When a neutral Cd atom on In's site in unpassivated clean InP(110) surface (surface cell area 1.47 nm²) is calculated with r2SCAN+rVV10, the average Cd–host bond length in the topmost atomic layer is 2.52 angstrom, the avg. Cd-host bond length (Cd in atomic layer 2) is 2.58 angstrom, the mean Cd–host bond distance with Cd in the 3rd atomic layer is 2.56 angstrom, the mean Cd–host nearest-neighbor distance in the fourth atomic layer is 2.55 angstrom and the average Cd–host bond length for Cd in the sixth atomic layer is 2.55 angstrom.